Simulation summary

When alpha-NaBH4 (F-43m) is calculated with hybrid DFT (HSE06), the theoretical smallest valence-to-conduction band gap at the same k-point is 8.084 eV.

When InGa5P6 (P3m1) is calculated with OFR2, the theoretical smallest valence-to-conduction band gap at the same k-point is 1.025 eV.

We ran GW (G0W0 from r2SCAN) on Mg2STe (R3m) and found that its theoretical smallest valence-to-conduction band gap at the same k-point is 3.093 eV.

When monoclinic ordered Cs₀.₅Rb₂.₅AuBr₂ (C2/m) (-0.5% biaxial strain in the (001) plane) is calculated with DFT (r2SCAN), the theoretical smallest valence-to-conduction band gap at the same k-point is 3.534 eV.